{"formula": "LaY3N4", "sg": "Pm-3m", "xc": "MACE-MPA-0 (machine-learned potential)", "volume per atom [Å^3/atom]": 15.9}
{"formula": "SnSi2", "sg": "Imm2", "xc": "GGA-PBE", "formation energy per atom [eV/atom]": 0.12}